Simulation summary

crystal & system & functional & remark & log10 of the uptake rate on TiN(100) over that on Al$_2$O$_3$ at 250 °C & log10 of the uptake rate on TiN(100) over that on Al$_2$O$_3$ at 400 °C & log10 of the uptake rate on TiN(100) over that on Al$_2$O$_3$ at 550 °C \\
\hline
bare TiN(100) versus amorphous Al2O3 with 7.2 OH per nm² & initial uptake of MoOCl4 with no inhibitor, precursor at 10 Pa & transition-state theory on rev-vdW-DF2//r²SCAN+rVV10 (no better than guessing on published processes) & this method missed its lab check on sticking probabilities; first steps on ideal surfaces, not a film's selectivity; one patch of a glass that a learned potential made; the slab has a lower form; this approach missed its lab check on selectivity; uptake on TiN(100) may be too high & 0.0 & 0.0 & 0.0 \\